Simulation summary

rev-vdW-DF2 gives Al1 Bi2 Ga3 P2 (No. 5) (remark: doubtful: it includes the strain energy of another functional's geometry) an Al₂PBi–Ga₂PBi mixing energy (I4̄2d endmembers as reference) of 2.279 meV/atom.